DFT results

crystal & symmetry & case & functional & result \\
\hline
PbCd$_5$S$_6$ & Pm & S$_{\mathrm{i}}$[0] defect, cell size N$_{atoms}$ = 24 & r2SCAN meta-GGA & largest atomic shift in the host crystal 0.327 Å \\
CdHg5Te6 & Pm & - & GGA-PBEsol & calculated energy gap between occupied and unoccupied states 0.000 eV \\